Simulation summary

When the etch step (*O)2SiF2 + HF(g) + HF(g) → (*O)SiF3 + *OH + HF(g) (HF breaking the Si-O back bond, with a second HF as the proton's relay; once the site has reacted with 1 HF) on α-quartz SiO2(10-10) with 7.6 vicinal silanols per nm² (1.31 nm² cell) is calculated with r²SCAN+rVV10 (remark: this method missed its lab check on barriers; a higher saddle may lie on the way), the activation barrier (from the adsorbed state) is 1.61 eV, the transition-state energy (relative to the separated reactants) is 0.30 eV and the reverse barrier (from the adsorbed products) is 0.69 eV.

We ran RPBE//r²SCAN+rVV10 on the reaction CH3* → CH2* + H* (decomposition of an adsorbed fragment; the group's H moves to a surface Ge atom that is bonded to its site, and its C atom bonds to a surface Ge atom that is bonded to its site) at neighbouring atoms of two dimers in one row (Ge-CH3 and Ge-H) on (001)-(2×1) surface of Ge, clean away from the reaction site (2.56 nm² slab cell) (remark: r2SCAN+rVV10 missed its lab check on barriers) and found that its activation barrier is 1.95 eV and its reverse barrier is 1.19 eV.

We ran rev-vdW-DF2//r²SCAN+rVV10 on the reaction SiHCl2* → SiHCl* + Cl* (decomposition of an adsorbed fragment; the group's Cl moves to a surface Si atom that is three or more bonds from its site, and its Si atom bonds to a surface Si atom that is two bonds from its site) at the two atoms of one dimer (Si-SiHCl2 and Si-H) on (001)-(2×1) surface of Si, clean away from the reaction site (2.36 nm² slab cell) (remark: r2SCAN+rVV10 missed its lab check on barriers; a state with two lone dangling bonds may have a lower, spin-polarized form; the reference surface relaxed to a lower form) and found that its activation barrier is 0.53 eV and its reverse barrier is 0.81 eV.

We ran rev-vdW-DF2//r²SCAN+rVV10 on the etch step (*N)2(*NH)SiF + HF(g) → (*N)2SiF2···*NH2 (HF adding across the Si-N back bond (to *NH); biaxially strained by +2%) on β-Si3N4(0001) surface with 6.0 NH2 groups and 6.0 NH groups per nm² (periodic slab with a lateral area of 1.56 nm²) (remark: r2SCAN+rVV10 missed its lab check on barriers; a higher saddle may lie on the way) and found that its activation barrier (from the adsorbed state) is 1.28 eV.